{"compound": "MnFeTe₂ (manganese iron telluride)", "space_group": "P3̄m1, trigonal", "system": "(112̄0) surface, 6.2 Å film", "method": "DFT (PBE)", "mean NN distance [Å]": 2.607, "z_max − z_min of the slab's atomic positions [Å]": 4.513, "minimum atomic pair distance r_min [Å]": 2.531}
{"compound": "BiSi2NbO8", "space_group": "I-4m2", "system": "(100) surface, 10.3 Å film", "method": "DFT (PBE)", "mean NN distance [Å]": 1.742, "z_max − z_min of the slab's atomic positions [Å]": 9.212, "minimum atomic pair distance r_min [Å]": 1.615}
{"compound": "baddeleyite-type TiO2", "space_group": "P21/c", "system": "(001) surface, 7.4 Å film", "method": "DFT (PBEsol)", "mean NN distance [Å]": 1.826, "z_max − z_min of the slab's atomic positions [Å]": 6.789, "minimum atomic pair distance r_min [Å]": 1.780}
{"compound": "Ti2CuAl", "space_group": "Pmmm", "system": "(110) surface, 4.6 Å film", "method": "r2SCAN meta-GGA", "mean NN distance [Å]": 2.579, "minimum atomic pair distance r_min [Å]": 2.524}
{"compound": "Sb4S3Te3", "space_group": "C2/m", "system": "(010) surface, 6.1 Å film", "method": "DFT (PBE)", "mean NN distance [Å]": 2.608, "z_max − z_min of the slab's atomic positions [Å]": 4.349, "minimum atomic pair distance r_min [Å]": 2.357}
{"compound": "zinc-blende CdTe", "space_group": "F-43m", "system": "(110) surface, 11.4 Å film", "method": "DFT-LDA", "mean NN distance [Å]": 2.749, "z_max − z_min of the slab's atomic positions [Å]": 9.509, "minimum atomic pair distance r_min [Å]": 2.729}
{"compound": "MnP-type IrSi", "space_group": "Pnma", "system": "(100) surface, 8.4 Å film", "method": "DFT (PBE)", "mean NN distance [Å]": 2.389, "z_max − z_min of the slab's atomic positions [Å]": 7.292, "minimum atomic pair distance r_min [Å]": 2.358}
{"compound": "MoCoSi (molybdenum cobalt silicide)", "space_group": "F4̄3m, cubic", "system": "(110) surface, 5.9 Å film", "method": "DFT (PBE)", "mean NN distance [Å]": 2.327, "z_max − z_min of the slab's atomic positions [Å]": 4.049, "minimum atomic pair distance r_min [Å]": 2.255}
{"compound": "intermetallic CoRuAl₂", "space_group": "P4/mmm, tetragonal", "system": "(110) surface, 8.2 Å film", "method": "DFT (PBEsol)", "mean NN distance [Å]": 2.464, "z_max − z_min of the slab's atomic positions [Å]": 6.251, "minimum atomic pair distance r_min [Å]": 2.395}
{"compound": "ordered In₀.₅Ga₀.₅Se", "space_group": "C2/m, monoclinic", "system": "2D sheet, 2 layers", "method": "PBE+D3(BJ)", "mean NN distance [Å]": 2.577, "vertical height h between the lowest and highest atoms [Å]": 8.241, "average layer-to-layer distance [Å]": 4.839}
{"compound": "ordered In₀.₆Al₀.₄As", "space_group": "R3m, rhombohedral", "system": "(112̄0) surface, 6.3 Å film", "method": "r2SCAN meta-GGA", "mean NN distance [Å]": 2.531, "z_max − z_min of the slab's atomic positions [Å]": 4.879, "minimum atomic pair distance r_min [Å]": 2.414}
{"compound": "intermetallic VW", "space_group": "Cmmm, orthorhombic", "system": "(010) surface, 11.0 Å film", "method": "DFT (PBEsol)", "mean NN distance [Å]": 2.613, "z_max − z_min of the slab's atomic positions [Å]": 8.736, "minimum atomic pair distance r_min [Å]": 2.592}
{"compound": "ThRh2Si2", "space_group": "I4/mmm", "system": "(100) surface, 4.1 Å film", "method": "r2SCAN meta-GGA", "mean NN distance [Å]": 2.438, "z_max − z_min of the slab's atomic positions [Å]": 2.461, "minimum atomic pair distance r_min [Å]": 2.333}
{"compound": "SrB₆ (strontium boride)", "space_group": "Pm3̄m, cubic", "system": "(110) surface, 5.9 Å film", "method": "r2SCAN meta-GGA", "mean NN distance [Å]": 1.855, "z_max − z_min of the slab's atomic positions [Å]": 4.629, "minimum atomic pair distance r_min [Å]": 1.625}
{"compound": "ScInN2", "space_group": "Cmmm", "system": "(010) surface, 11.5 Å film", "method": "DFT (PBE)", "mean NN distance [Å]": 2.235, "z_max − z_min of the slab's atomic positions [Å]": 9.289, "minimum atomic pair distance r_min [Å]": 2.118}
{"compound": "intermetallic Ta₂WMo₂", "space_group": "Fmmm, orthorhombic", "system": "(010) surface, 4.6 Å film", "method": "DFT (PBEsol)", "mean NN distance [Å]": 2.607, "z_max − z_min of the slab's atomic positions [Å]": 2.313, "minimum atomic pair distance r_min [Å]": 2.520}
{"compound": "Zr₂CN", "space_group": "R3̄m, rhombohedral", "system": "(112̄0) surface, 4.9 Å film", "method": "DFT (PBEsol)", "mean NN distance [Å]": 2.226, "z_max − z_min of the slab's atomic positions [Å]": 3.246, "minimum atomic pair distance r_min [Å]": 2.200}
{"compound": "BaCa₂As₂ (barium calcium arsenide)", "space_group": "Cmc2₁, orthorhombic", "system": "(100) surface, 4.6 Å film", "method": "DFT (PBEsol)", "mean NN distance [Å]": 2.918, "z_max − z_min of the slab's atomic positions [Å]": 5.094, "minimum atomic pair distance r_min [Å]": 2.836}
{"compound": "intermetallic Fe₂CoPd", "space_group": "Cmcm, orthorhombic", "system": "(001) surface, 8.1 Å film", "method": "DFT (PBEsol)", "mean NN distance [Å]": 2.426, "z_max − z_min of the slab's atomic positions [Å]": 6.241, "minimum atomic pair distance r_min [Å]": 2.356}
{"compound": "Li₂AgAlN₂ (lithium silver aluminum nitride)", "space_group": "Pmn2₁, orthorhombic", "system": "(100) surface, 8.0 Å film", "method": "DFT (PBE)", "remark": "doubtful: the cells may differ in a second way, such as a distortion that only some of them made, so their differences needn't come from the stated change", "mean NN distance [Å]": 1.944, "z_max − z_min of the slab's atomic positions [Å]": 8.445, "minimum atomic pair distance r_min [Å]": 1.827}
{"compound": "intermetallic Ta₂Co", "space_group": "I4/mcm, tetragonal", "system": "(101) surface, 9.7 Å film", "method": "DFT (PBE)", "mean NN distance [Å]": 2.516, "z_max − z_min of the slab's atomic positions [Å]": 8.071, "minimum atomic pair distance r_min [Å]": 2.412}
{"compound": "intermetallic CuAl₃", "space_group": "Pm3̄m, cubic", "system": "(111) surface, 4.5 Å film", "method": "r2SCAN meta-GGA", "mean NN distance [Å]": 2.712, "z_max − z_min of the slab's atomic positions [Å]": 2.370, "minimum atomic pair distance r_min [Å]": 2.712}
{"compound": "scheelite ZrGeO₄", "system": "(001) surface, 7.9 Å film", "method": "DFT (PBEsol)", "mean NN distance [Å]": 1.835, "z_max − z_min of the slab's atomic positions [Å]": 7.047, "minimum atomic pair distance r_min [Å]": 1.782}
{"compound": "ordered Hf₀.₅Ti₀.₅N", "space_group": "P4/mmm, tetragonal", "system": "(110) surface, 8.8 Å film", "method": "DFT (PBE)", "mean NN distance [Å]": 2.109, "z_max − z_min of the slab's atomic positions [Å]": 6.750, "minimum atomic pair distance r_min [Å]": 1.993}
{"compound": "TaSnSe₄ (tantalum tin selenide)", "space_group": "P2/m, monoclinic", "system": "2D sheet, 2 layers", "method": "PBE+D3(BJ)", "mean NN distance [Å]": 2.611, "vertical height h between the lowest and highest atoms [Å]": 9.121, "average layer-to-layer distance [Å]": 5.952}
{"compound": "TiMoN (titanium molybdenum nitride)", "space_group": "I4̄m2, tetragonal", "system": "(100) surface, 6.4 Å film", "method": "DFT (PBE)", "mean NN distance [Å]": 2.041, "z_max − z_min of the slab's atomic positions [Å]": 4.646, "minimum atomic pair distance r_min [Å]": 1.982}
{"compound": "LaCu2", "space_group": "P6/mmm", "system": "(11-20) surface, 8.5 Å film", "method": "DFT (PBEsol)", "mean NN distance [Å]": 2.624, "z_max − z_min of the slab's atomic positions [Å]": 6.295, "minimum atomic pair distance r_min [Å]": 2.423}
{"compound": "ordered GeSe₀.₅Te₀.₅", "space_group": "P2₁/m, monoclinic", "system": "2D sheet, 2 layers", "method": "rev-vdW-DF2", "mean NN distance [Å]": 2.683}
{"compound": "Pt2Si3", "space_group": "P63/mmc", "system": "(0001) surface, 18.2 Å film", "method": "DFT (PBE)", "mean NN distance [Å]": 2.458, "z_max − z_min of the slab's atomic positions [Å]": 16.14, "minimum atomic pair distance r_min [Å]": 2.366}
{"compound": "YScIn₂N₄ (yttrium scandium indium nitride)", "space_group": "C2/m, monoclinic", "system": "(010) surface, 5.0 Å film", "method": "DFT (PBEsol)", "mean NN distance [Å]": 2.213, "z_max − z_min of the slab's atomic positions [Å]": 3.332, "minimum atomic pair distance r_min [Å]": 2.069}
{"compound": "CrB-type SrSi", "space_group": "Cmcm", "system": "(001) surface, 8.1 Å film", "method": "DFT (PBE)", "mean NN distance [Å]": 2.829, "z_max − z_min of the slab's atomic positions [Å]": 6.608, "minimum atomic pair distance r_min [Å]": 2.392}
{"compound": "PaC₂ (protactinium carbide)", "space_group": "I4/mmm, tetragonal", "system": "(001) surface, 6.1 Å film", "method": "r2SCAN meta-GGA", "mean NN distance [Å]": 1.653, "z_max − z_min of the slab's atomic positions [Å]": 4.249, "minimum atomic pair distance r_min [Å]": 1.360}